Computed values

Calculations on monoclinic Ag<sub>2</sub>SbBr<sub>5</sub> (Cm, #8) with HSE06 yield a theoretical E<sub>g</sub> of 2.86 eV.